Computed values

With r²SCAN+D3(BJ)-ATM, we obtain for a neutral vacancy on the hafnium sublattice in Sc2HfSiO7 (space group Cm) (44-atom supercell, referenced to the pure elements) a formation energy of 17.3 eV.

Calculations on a neutral vacancy on the tin sublattice (site 2 of 2) in ZrTiSn2Se8 (space group P3m1) (48-atom supercell, referenced to the pure elements) with r²SCAN+D3(BJ) yield a formation energy of 4.8 eV.

With r2SCAN meta-GGA, we obtain for neutral antisite copper on the tin sublattice in CuSn2GaO4 (space group C2/m) (32-atom supercell, referenced to the pure elements) a formation energy of 1.7 eV.

Calculations on a neutral vacancy on the tellurium sublattice (next to 3 W) in TaW3Se5Te3 (space group Pm) (24-atom supercell, referenced to the pure elements) with BEEF-vdW (remark: doubtful: it includes the strain energy of another functional's geometry) yield a formation energy of 2.4 eV.

Calculations on a neutral antimony interstitial in Sc5Sb4Se (space group Immm) (30-atom supercell, referenced to the pure elements) with DFT (PBEsol) yield a formation energy of 3.2 eV.

With r²SCAN+SOC, we obtain for a neutral Ag-on-Pt antisite (next to 12 Pt) in Pt7Ag (space group Fm-3m) (32-atom cell, Pt-rich) a formation energy of 0.3 eV.

With AM05, we obtain for a neutral Ti vacancy in ZnTiF6 (space group P-31c) (48-atom cell, from the pure elements) (remark: doubtful: it includes the strain energy of another functional's geometry) a formation energy of 20.8 eV.

With DFT (PBEsol), we obtain for a neutral bromine interstitial in Cs2AuBr7 (space group I4/mmm) (30-atom supercell, referenced to the pure elements) (remark: doubtful: the cell, or its vacuum, may be too small for this result) a formation energy of 0.9 eV.